{"formula": "clean Cu(111) surface", "case": "reaction [C7H8N]* + HfCl4 → Cl* + [C7H8N]HfCl3 at a full inhibitor layer of p-toluidine (bound by toluidine → C7H8N* + ½ H2; 4.0 per nm²), 1.48 nm² cell, gas at 10 Pa", "xc": "transition-state theory on rev-vdW-DF2//r²SCAN+rVV10", "remark": "not checked against measurements; from a constrained structure, not a true saddle; the separated products may be too high; the top may be a constrained point on the way into the layer; with estimated vibrations", "log10 of the net turnover frequency in s⁻¹ at 150 °C, neglecting competing reactions": -5.8, "log10 of the net turnover frequency in s⁻¹ at 250 °C, neglecting competing reactions": -4.8, "log10 of the net turnover frequency in s⁻¹ at 350 °C, neglecting competing reactions": -4.1}
{"formula": "aminated monoclinic HfO₂(001) surface with 3.8 NH₂ and 3.8 OH groups per nm² (all in bridging sites)", "case": "reaction N-H* + HfCl4 → N-HfCl3* + HCl at a full inhibitor layer of aniline (bound by aniline + NH2* → C6H6N* + NH3; 3.8 per nm²), less one molecule per cell,, 1.06 nm² cell, gas at 10 Pa", "xc": "transition-state theory on r²SCAN+rVV10", "remark": "not checked against measurements; the slab has a lower form; with estimated vibrations", "log10 of the net turnover frequency in s⁻¹ at 150 °C, neglecting competing reactions": -3.1, "log10 of the net turnover frequency in s⁻¹ at 250 °C, neglecting competing reactions": 0.0, "log10 of the net turnover frequency in s⁻¹ at 350 °C, neglecting competing reactions": 2.1}
{"formula": "a-SiO₂ (4.1 OH/nm²)", "case": "reaction O-H* + Ru(EtCp)2 → O-Ru(EtCp)* + EtCpH (Ru(EtCp)2 = bis(ethylcyclopentadienyl)ruthenium) at a full inhibitor layer of (dimethylamino)dimethyl(3,3,3-trifluoropropyl)silane (bound by SiMe2(C2H4CF3)(NMe2) + H* → SiC5H10F3* + C2H7N; 2.1 per nm²), 1.45 nm² cell, gas at 10 Pa", "xc": "transition-state theory on r²SCAN+rVV10", "remark": "not checked against measurements; an unconfirmed saddle; one patch of a glass that a learned potential made; the separated products may be too high; the slab has a lower form; with estimated vibrations", "log10 of the net turnover frequency in s⁻¹ at 150 °C, neglecting competing reactions": -27.7, "log10 of the net turnover frequency in s⁻¹ at 250 °C, neglecting competing reactions": -23.0, "log10 of the net turnover frequency in s⁻¹ at 350 °C, neglecting competing reactions": -19.8}
{"formula": "clean W(110) surface", "case": "reaction Hf(NMe2)4 → C8H23HfN4* + H* (by C-H scission; Hf(NMe2)4 = tetrakis(dimethylamido)hafnium) at a full inhibitor layer of phenol (bound by phenol → C6H5O* + ½ H2; 2.7 per nm²), 1.48 nm² cell, gas at 10 Pa", "xc": "transition-state theory on r²SCAN+rVV10", "remark": "not checked against measurements; a product has no bond to the surface, and might desorb; assumes that the H is carried off; with estimated vibrations", "log10 of the net turnover frequency in s⁻¹ at 150 °C, neglecting competing reactions": -4.5, "log10 of the net turnover frequency in s⁻¹ at 250 °C, neglecting competing reactions": -4.9, "log10 of the net turnover frequency in s⁻¹ at 350 °C, neglecting competing reactions": -5.2}
{"formula": "bare TiN(100)", "case": "reaction Ru(cymene)(chd) → Ru(chd)* + cymene* (Ru(cymene)(chd) = (1,3-cyclohexadiene)(p-cymene)ruthenium) at a full inhibitor layer of acetylacetone (enol) (bound by Hacac → C5H7O2* + ½ H2; 3.4 per nm²), less one molecule per cell,, 1.78 nm² cell, gas at 10 Pa", "xc": "transition-state theory on rev-vdW-DF2//r²SCAN+rVV10", "remark": "not checked against measurements; from a constrained structure, not a true saddle; its electronic state is in doubt; the final products' energy is unknown; with estimated vibrations", "log10 of the net turnover frequency in s⁻¹ at 150 °C, neglecting competing reactions": -61.0, "log10 of the net turnover frequency in s⁻¹ at 250 °C, neglecting competing reactions": -49.8, "log10 of the net turnover frequency in s⁻¹ at 350 °C, neglecting competing reactions": -42.2}